Calculations on ScZr₃C in Pm-3m with PBEsol yield an energy of formation of -0.31 eV/atom.

Calculations on MgPbSe₂ in Pmn2₁ with r2SCAN yield an energy of formation of -0.95 eV/atom.

With rSCAN, we obtain for CuAl₃As₂Te₂ in P-4m2 (remark: doubtful: it includes the strain energy of another functional's geometry) an energy of formation of -0.52 eV/atom.

Calculations on RhNiP in P4/nmm with PBEsol yield an energy of formation of -0.74 eV/atom.

With HSE06, we obtain for Ta₄WCr in P4/mmm an energy of formation of 0.10 eV/atom.

Calculations on VSn3O8 in Immm with r2SCAN yield an energy of formation of -2.03 eV/atom.

Calculations on Ba2Ru4Ge2AsP in Amm2 with r2SCAN yield an energy of formation of -0.73 eV/atom.

Calculations on In3PAsN in Imm2 with PET-MAD-S 1.6 (machine-learned potential) yield an energy of formation of -0.15 eV/atom.